{"compound": "Cu2 O3", "space_group": "R-3c", "method": "r2SCAN", "computed Eg [eV]": 0.66}
{"compound": "C2 Cu4 Mn1 S2", "space_group": "P-42m", "method": "r2SCAN+rVV10", "largest atomic magnetic moment [μ_B]": 3.94, "saturation magnetic polarisation Js [T]": 0.00, "modulus of the electron spin polarization P(EF) [%]": 0.00, "energy advantage of parallel spin alignment over the best alternative arrangement [meV per magnetic atom]": -20}